{"compound": "IrLa6O12", "space_group": "R-3, no. 148", "system": "(0001) biaxial strain, ε = +1%", "method": "SevenNet-l3i5+D3(BJ) (machine-learned potential)", "ΔE vs. the undeformed cell [meV/atom]": 1.951, "average in-plane stress (tensile positive) [GPa]": 1.934}
{"compound": "γ-MoC", "space_group": "P-6m2", "method": "MACE-MPA-0 (machine-learned potential)", "incompressibility [GPa]": 366}
{"compound": "Hf4ZrTiS2Se10", "space_group": "P1", "system": "+3% biaxial strain in the (001) plane", "method": "r²SCAN+D3(BJ)", "V/N [Å³/atom]": 25}
{"compound": "Ru3Ge", "space_group": "Fm-3m, no. 225", "method": "SCAN+rVV10", "remark": "doubtful", "E_form [eV per atom]": 0.1}